{"compound": "KCd₄Sb₃", "space_group": "No. 123", "method": "DFT-LDA", "elastic tensor component C44 [GPa]": 0.57, "isotropic Poisson ratio (VRH)": 0.439, "polycrystalline longitudinal sound velocity [km s⁻¹]": 2.501, "transverse sound velocity v_t of the polycrystalline aggregate [km s⁻¹]": 0.826, "Debye characteristic temperature from elastic data [K]": 91.85}
{"compound": "TaNi₂B₄", "space_group": "No. 71", "method": "DFT (PBEsol)", "density of states within about 0.2 eV of the Fermi energy [states/eV per atom]": 0.391, "G_VRH [GPa]": 143.5, "VRH Young's modulus [GPa]": 369.6, "isotropic Poisson ratio (VRH)": 0.287, "polycrystalline longitudinal sound velocity [km s⁻¹]": 7.102, "transverse sound velocity v_t of the polycrystalline aggregate [km s⁻¹]": 3.878}